First-principles data

- Gd6Co2Al (space group Immm): r2SCAN elastic constant (C44) 25.0 GPa, elastic constant (C55) 22.0 GPa, elastic constant (C66) 33.7 GPa
- ordered RuTe0.5Se1.5 (space group Pm): r2SCAN+rVV10 elastic constant (C11) 28.4 GPa, elastic constant (C12) 29.6 GPa, elastic constant (C13) 34.3 GPa, elastic constant (C22) 176 GPa, elastic constant (C23) 57.1 GPa, elastic constant (C33) 172 GPa
- CuMoO4 (space group P-1): r2SCAN elastic constant (C24) 15.2 GPa, elastic constant (C25) 0.1 GPa, elastic constant (C26) 4.8 GPa, elastic constant (C34) 36.6 GPa, elastic constant (C35) 8.8 GPa, elastic constant (C36) 3.6 GPa
- Zr2NiAs (space group P21/m): r2SCAN elastic constant (C46) 9.5 GPa
- Cu2AsPO7 (space group Cm): r2SCAN elastic constant (C44) 75.6 GPa, elastic constant (C55) 60.9 GPa, elastic constant (C66) 28.1 GPa, elastic constant (C15) 17.5 GPa, elastic constant (C25) 33.2 GPa, elastic constant (C35) 57.8 GPa
- Na3H5Se4O16 (space group P-1): r2SCAN elastic constant (C44) 17.6 GPa, elastic constant (C55) 15.1 GPa, elastic constant (C66) 15.1 GPa, elastic constant (C14) 1.0 GPa, elastic constant (C15) 1.0 GPa, elastic constant (C16) -0.7 GPa
- Cu3Co3Te2O16 (space group P1): r2SCAN+U elastic constant (C45) 0.9 GPa, elastic constant (C46) 2.2 GPa, elastic constant (C56) 2.1 GPa
- V2IrB2 (space group Pnnm): r2SCAN elastic constant (C44) 226 GPa, elastic constant (C55) 220 GPa, elastic constant (C66) 194 GPa
- TiFeB3 (space group Cmcm): r2SCAN elastic constant (C11) 426 GPa, elastic constant (C12) 92.2 GPa, elastic constant (C13) 112 GPa, elastic constant (C22) 556 GPa, elastic constant (C23) 81.0 GPa, elastic constant (C33) 608 GPa
- NH4La(C2O4)2 (space group P21/c): r2SCAN+rVV10 elastic constant (C46) 1.4 GPa
- RbMnF4·H2O (space group C2/c): r2SCAN+U elastic constant (C11) 68.3 GPa, elastic constant (C12) 25.9 GPa, elastic constant (C13) 17.8 GPa, elastic constant (C22) 34.2 GPa, elastic constant (C23) 14.2 GPa, elastic constant (C33) 40.8 GPa
- Ti2IrPt (space group P4/mmm): r2SCAN elastic constant (C11) 381 GPa, elastic constant (C12) 127 GPa, elastic constant (C13) 161 GPa, elastic constant (C33) 365 GPa, elastic constant (C44) 94.5 GPa, elastic constant (C66) 56.6 GPa
- Sr3Te4O11 (space group P-1): r2SCAN elastic constant (C45) -0.3 GPa, elastic constant (C46) -3.6 GPa, elastic constant (C56) -2.7 GPa
- ScTi2Ru (space group Immm): r2SCAN elastic constant (C44) 63.0 GPa, elastic constant (C55) 80.3 GPa, elastic constant (C66) 55.1 GPa
- Cs2Se2O5 (space group Cm): r2SCAN+rVV10 elastic constant (C44) 12.9 GPa, elastic constant (C55) 13.2 GPa, elastic constant (C66) 11.0 GPa, elastic constant (C15) -2.0 GPa, elastic constant (C25) 0.5 GPa, elastic constant (C35) -4.7 GPa
- HfTe2 (space group R-3m): r2SCAN+rVV10 elastic constant (C11) 77.0 GPa, elastic constant (C12) 14.6 GPa, elastic constant (C13) 8.0 GPa, elastic constant (C33) 34.0 GPa, elastic constant (C44) 5.3 GPa, elastic constant (C14) -0.9 GPa
- Cu2GaAlS4 (space group I-4): r2SCAN elastic constant (C16) 0.3 GPa
- BiMg2AlO6 (space group R3): r2SCAN elastic constant (C15) -16.0 GPa
- MgPd3Ga2 (space group P4/mmm): r2SCAN elastic constant (C11) 158 GPa, elastic constant (C12) 128 GPa, elastic constant (C13) 111 GPa, elastic constant (C33) 150 GPa, elastic constant (C44) 62.3 GPa, elastic constant (C66) 63.7 GPa
- In2SiSe3 (space group P-1): r2SCAN+rVV10 elastic constant (C45) -0.2 GPa, elastic constant (C46) 1.7 GPa, elastic constant (C56) 0.6 GPa
- Ag4CdSi2S7 (space group Cc): r2SCAN elastic constant (C46) 0.4 GPa
- Y4AgS2 (space group Cmcm): r2SCAN elastic constant (C11) 125 GPa, elastic constant (C12) 65.2 GPa, elastic constant (C13) 39.0 GPa, elastic constant (C22) 117 GPa, elastic constant (C23) 50.1 GPa, elastic constant (C33) 138 GPa
- BaCu2Ga5 (space group Immm): r2SCAN elastic constant (C11) 109 GPa, elastic constant (C12) 54.0 GPa, elastic constant (C13) 36.1 GPa, elastic constant (C22) 152 GPa, elastic constant (C23) 28.3 GPa, elastic constant (C33) 113 GPa
- RhIr3Al4 (space group I4/mmm): r2SCAN elastic constant (C11) 411 GPa, elastic constant (C12) 136 GPa, elastic constant (C13) 179 GPa, elastic constant (C33) 367 GPa, elastic constant (C44) 137 GPa, elastic constant (C66) 91.4 GPa
- Y2Rh5B4 (space group Fmmm): r2SCAN elastic constant (C11) 393 GPa, elastic constant (C12) 109 GPa, elastic constant (C13) 107 GPa, elastic constant (C22) 298 GPa, elastic constant (C23) 149 GPa, elastic constant (C33) 384 GPa
- Zn3V9O16 (space group C2): r2SCAN+U elastic constant (C46) -1.5 GPa
- Y4GeSiTe2 (space group P2/m): r2SCAN+rVV10 elastic constant (C44) 54.9 GPa, elastic constant (C55) 54.7 GPa, elastic constant (C66) 43.1 GPa, elastic constant (C15) -17.6 GPa, elastic constant (C25) 17.4 GPa, elastic constant (C35) 0.0 GPa
- MnV2O5 (space group Cmcm): r2SCAN+U elastic constant (C11) 271 GPa, elastic constant (C12) 144 GPa, elastic constant (C13) 109 GPa, elastic constant (C22) 279 GPa, elastic constant (C23) 93.7 GPa, elastic constant (C33) 258 GPa
- Ta5Mo3 (space group P2/m): r2SCAN elastic constant (C46) 24.0 GPa
- La2Ir4CuP3 (space group P-4m2): r2SCAN elastic constant (C11) 267 GPa, elastic constant (C12) 145 GPa, elastic constant (C13) 141 GPa, elastic constant (C33) 299 GPa, elastic constant (C44) 88.7 GPa, elastic constant (C66) 83.3 GPa
- Zn(BF4)F (space group C2/c): r2SCAN elastic constant (C44) 13.3 GPa, elastic constant (C55) 39.3 GPa, elastic constant (C66) 11.6 GPa, elastic constant (C15) 15.5 GPa, elastic constant (C25) -4.8 GPa, elastic constant (C35) -17.1 GPa
- Sc4Bi3Se (space group Cmmm): r2SCAN+rVV10 elastic constant (C44) 30.6 GPa, elastic constant (C55) 67.7 GPa, elastic constant (C66) 29.7 GPa